Computed values

Within r²SCAN+rVV10, Nb5Cr [P4/mmm] is found to have a volume of 16.8 Å³/atom.

Cu2CdSiSe2Te2 [Fmm2] was studied in PET-OMAD-S (machine-learned potential), where its volume equals 24.6 Å³/atom.

Cu$_{2}$YGeP [#107] was studied in AM05, where its volume equals 15.6 Å³/atom.

Al$_{2}$Se$_{2}$Te [#109] (pressure: 2 GPa) was studied in PET-OMat-S (machine-learned potential), where its volume equals 27.5 Å³/atom.

Within BEEF-vdW, NaBrF$_{2}$ [#194] is found to have a volume of 19.5 Å³/atom.

Within PET-MAD-S 1.6 (machine-learned potential), NbW3Mo2C3 [P3m1] is found to have a volume of 12.7 Å³/atom.

ZrC$_{2}$ [#191] was studied in DFT-PBEsol, where its volume equals 9.4 Å³/atom.

ordered CsLiS$_{0.5}$Se$_{0.5}$ [#99] was studied in DFT-HSE06, where its volume equals 27.7 Å³/atom.